First-principles data

According to r2SCAN, the sodium zirconium tin sulfide Na₂ZrSnS₄ (C2/c, No. 15) has an atomic volume of 22 Å^3/atom.
At the r2SCAN level, Li₈Sb₂O₉ (P1̄, No. 2) shows an atomic volume of 10 Å^3/atom.
According to PBEsol, CaPt3O6 (Cmmm) has a thermal pressure coefficient at 300 K (PBEsol) of 3.31 MPa/K.
At the HSE06 level, Tl2SrO2F4 (Ccce) shows a calculated band gap E_g of 1.5 eV.
At the r2SCAN level, InO(OH) (Pmn2₁, No. 31) shows an E_form of -1.6 eV/atom.
At the r2SCAN level, the tantalum manganese iron boride Ta₄MnFeB₄ (P4/mnc, No. 128) shows an E_form of -0.7 eV/atom.
According to r2SCAN+rVV10, the lithium chromium chloride Li₃CrCl₆ (C2/m, No. 12) (remark: the magnetic order is undecided) has a maximum local magnetic moment of 2.70 μB, a volume magnetization μ_0M of 0.00 T and a ferromagnetic stabilization energy relative to the lowest competing magnetic order of 0.0 meV per magnetic atom.
At the r2SCAN+U+rVV10 level, the cesium manganese chromium chloride Cs₂MnCrCl₆ (I4/mmm, No. 139) shows a ρ of 3.68 g cm⁻³ and an E_compound − E_competing phases of 13 meV atom⁻¹.
According to r2SCAN+rVV10, Ni2In-type Rb₂S (P6₃/mmc, No. 194) has a total magnetic moment per atom of 0.0 μ_B/atom.
According to PBE, MnC₂O₅ (C2, No. 5) has an atomic volume of 17 Å^3/atom.
At the r2SCAN+U level, FrFeF3 (C2) shows an E_form of -2.7 eV/atom.
At the PBE level, the rhenium osmium boride Re₂Os₅B₄ (R3m, No. 160) shows an atomic volume of 12 Å^3/atom.